First-principles data

r2SCAN+rVV10 gives an unsupported (-101) nanosheet comprising 8 cationic layers of m-HfO2 (P21/c) (with 5 H2O taken up on each face per 35 Å² cell) (remark: not checked against measurements; some molecules are loosely bound and turn easily; sensitive to the arrangement of H; the k-mesh can miss a band edge) an ionization energy (IE) on the side with the higher vacuum energy of 6.10 eV, a depth of the valence band maximum below the lower of the two surface vacuum levels of 5.99 eV, an electron affinity of the surface with the higher vacuum level of 1.45 eV, an electron affinity (EA) on the lower-vacuum-level side of 1.34 eV and a computed band gap (counting any surface states) of 4.7 eV.
HSE06-D3(BJ)//r2SCAN+rVV10 gives the etch step (*Si)2(*SiH)Si(OH) + H2O(g) → (*Si)(*SiH)Si(OH)2 + *SiH (H2O breaking the Si-Si back bond) on Si(100)-(2×1), with one H on each dimer atom (1.18 nm² cell) (remark: not checked against measurements) a reactant adsorption energy (negative if bound) of -0.48 eV, a product energy relative to the separated reactants of -0.19 eV and a reaction energy E_rxn of product formation at the best site located, referenced to infinitely separated reactants of -0.24 eV.
transition-state theory on HSE06-D3(BJ)//r2SCAN+rVV10 gives the reaction Ru(tmm)(CO)3 → Ru(tmm)(CO)2* + CO (Ru(tmm)(CO)3 = tricarbonyl(trimethylenemethane)ruthenium) at a full inhibitor layer of ethanol (bound by EtOH + OH* → C2H5O* + H2O; 4.1 per nm²) on amorphous TiO2 surface with an OH density of 4.1 nm⁻² (1.46 nm² cell, gas at 10 Pa) (remark: not checked against measurements; one patch of a glass that a learned potential made; with estimated vibrations) a log10 of net reaction events per site per second at 150 °C, disregarding competing reactions of -17.1, a log10 of net reaction events per site per second at 250 °C, disregarding competing reactions of -14.0 and a log10 of net reaction events per site per second at 350 °C, disregarding competing reactions of -11.9.
r2SCAN+rVV10 gives octafluorocyclobutane adsorbed on bare Co(0001) (coverage 1.19 per nm², intact) a net charge of the adsorbed species by Bader partitioning of -0.09 e, a Φ(with adsorbate) − Φ(without adsorbate) of -0.23 eV and an adsorbate spin magnetic moment from Hirshfeld partitioning (absolute value) of 0.04 μ_B.
transition-state theory on HSE06-D3(BJ)//r2SCAN+rVV10 gives the reaction [C2H5O]* + Ru(tmm)(CO)3 → [C2H5O]Ru(tmm)(CO)2* + CO (Ru(tmm)(CO)3 = tricarbonyl(trimethylenemethane)ruthenium) at a full inhibitor layer of ethanol (bound by EtOH + OH* → C2H5O* + H2O; 4.7 per nm²) on amorphous Ta2O5 with 4.7 OH per nm² (1.27 nm² cell, gas at 10 Pa) (remark: not checked against measurements; from a constrained structure, not a true saddle; one patch of a glass that a learned potential made; the slab has a lower form; the true top may be higher; with estimated vibrations) an activation energy for reaction out of the adsorbed state from the Arrhenius equation at 250 °C of 2.23 eV, a log k (base 10, k in s⁻¹) for the surface reaction from the adsorbed state at 250 °C of -8.7 and a log10 of the reactive sticking coefficient at 250 °C of -22.1.
r2SCAN+rVV10 predicts that zinc blende AlN with Sc on 16.7% of the cation sites (stress-free, one quasi-random Al40Sc8N48 cell) (remark: not checked against measurements) has a relative energy with respect to the wurtzite phase of 64.2 meV per formula unit.
DFT (r2SCAN) predicts that an O atom (bonded to 2 In, 1 Ga and 1 Zn; 3.75 Å from the defect) at interstitial H (charge -1; as a hydroxyl; nearest metals Zn at 2.5 Å, Zn at 2.5 Å, Zn at 2.5 Å, Ga at 3.2 Å and Ga at 3.2 Å) in amorphous In-Ga-Zn oxide (In:Ga:Zn = 1:2:1) (remark: such values missed their lab check; a learned potential made the glass; metals trap two of the electrons, and in HSE06 such forms are almost never as stable as charge +1; includes a lasting rearrangement of the glass) has a ¹⁷O C_Q of 2.24 MHz and an electric field gradient asymmetry parameter of 0.53.
HSE06-D3(BJ)//r2SCAN+rVV10 predicts that the reaction O-H* + Sn(NMe2)4 → O-Sn(NMe2)3* + HNMe2 (first ligand exchange) on hydroxylated wurtzite ZnO(0001) with 5.6 bridging OH/nm² (1.08 nm² cell) (remark: r2SCAN+rVV10 missed its lab check on barriers; the polar slab has an unscreened field) has a surface reaction barrier from the adsorbed reactant, E_act of 0.26 eV, an energy of the transition state above the separated reactants of -2.12 eV, a reverse barrier from the adsorbed products of 0.52 eV and an energetic span of the reaction path, desorption included (largest rise from any state to a later one) of 0.74 eV.
RPBE//rev-vdW-DF2 gives Al-terminated Al3Ti(110) slab carrying adsorbed Al(CH3CH(CH3)O)(CH3) (remark: the same calculation in rev-vdW-DF2 missed its lab check) a formation energy ΔEf with respect to solid aluminum and gaseous CH4, H2O and H2 of 1.67 eV.
HSE06 on r2SCAN geometries predicts that an O atom (bonded to 1 In and 2 Ga at 1.81 to 2.13 Å) in amorphous indium gallium zinc oxide with an atomic ratio of In:Ga:Zn = 2:3:1 (defect-free, quenched sample 1) (remark: such values missed their lab check; a learned potential made the glass) has a ¹⁷O C_Q of 5.47 MHz.
DFT (r2SCAN) gives an O atom (bonded to 3 In and 1 Zn; 3.23 Å from the defect) at an O vacancy (charge +2; the missing O was bonded to 1 In, 2 Ga and 1 Zn; nearest metals Ga at 2.1 Å, Ga at 2.2 Å, In at 2.7 Å, Ga at 3.0 Å and Zn at 3.1 Å) in amorphous indium gallium zinc oxide with an atomic ratio of In:Ga:Zn = 2:1:1 (remark: not checked against measurements; a learned potential made the glass; includes a lasting rearrangement of the glass; without the cell's charged background, about 0.2 eV higher per unit of positive charge; with the core hole its sign may differ) an initial-state O 1s core-level shift (CLS) from the mean O binding energy in the defect-free film of -0.20 eV and an O 1s binding energy shift without final-state effects, relative to the same atom in the absence of the defect of 0.05 eV.
DFT (r2SCAN) predicts that an O atom (bonded to 4 In; 3.90 Å from the defect) at interstitial H (charge +1; as a hydroxyl; nearest metals In at 2.7 Å, In at 2.8 Å, In at 2.9 Å, In at 3.0 Å and In at 3.1 Å) in amorphous indium gallium zinc oxide with an atomic ratio of In:Ga:Zn = 4:1:1 (remark: such values missed their lab check; a learned potential made the glass; includes a lasting rearrangement of the glass) has a ¹⁷O C_Q of 2.91 MHz and an electric field gradient asymmetry parameter of 0.59.